DFT results

Within r2SCAN, L12-ordered NiPt$_{3}$ (remark: doubtful: the run may have ended in a false, metastable or unconverged electronic or spin state) is found to have a N(E) within ~0.2 eV of E$_{F}$ of 1.327 states/eV per atom, a mean magnitude of the group velocity on the Fermi surface of 3.227 10⁵ m/s, a near-E$_{F}$ spin polarization of -47.57 % and a largest atomic spin magnetic moment of 1.032 μB.